Calculated properties

Within AM05, the V-Cu compound V$_3$Cu$_2$ in I4/mmm, #139 (at 6 gigapascals) is found to have a DOS within ~0.2 eV of E$_F$ of 0.709 states/eV per atom.